Calculated properties

formula  symmetry  case  theory  remark  result
Sr2CuO2I  R-3m  under biaxial strain of -1.6% in the (0001) plane  HSE06  -  calculated band gap 4.10 eV
Al2Si4Se11  P-1  -  LDA  doubtful: it includes the strain energy of another functional's geometry  formation energy -0.37 eV/atom
Be2Ge  Fm-3m  -  PBEsol  -  Poisson's ratio (Hill average) 0.268; longitudinal speed of sound in a polycrystal 6.523 km/s; transverse speed of sound in a polycrystal 3.675 km/s; elastic Debye temperature 522.6 K
LaLuO3  P3m1  (11-20) biaxial strain, ε∥ = +1.6%, ε⊥ = 0  mBJ  -  hole mass (harmonic mean over directions) 1.681 m_e
ordered Hg0.75Mg0.25S0.5Se0.5  Cmm2  -  HSE06  -  volume 26.9 Å³/atom
Zr4NO  Cmmm  -  r2SCAN  -  density of states within about 0.4 eV of the Fermi level 0.451 states/eV per atom; energy relative to the I41md order -4.883 meV/atom
ReNiSn  F-43m  -  PBEsol  -  bulk modulus 175 GPa
Ni5GeSi  P4/mmm  under biaxial strain of +1% in the (110) plane  r2SCAN  -  volume 11.6 Å³/atom
Pt3AuSb8  R-3  -  r2SCAN  -  density of states within about 0.4 eV of the Fermi level 0.288 states/eV per atom
Co2S  Cmcm  -  r²SCAN+rVV10  doubtful: it includes the strain energy of another functional's geometry  formation energy -0.11 eV/atom
D019 Ti3Sn  P63/mmc  +0.75% uniaxial strain along [0001]  r2SCAN  -  energy relative to the unstrained cell 0.425 meV/atom; uniaxial stress, positive in tension 1.468 GPa
Pt4MgGa5  Cm  [001] axis strained uniaxially by -1%  r2SCAN  -  volume 16.5 Å³/atom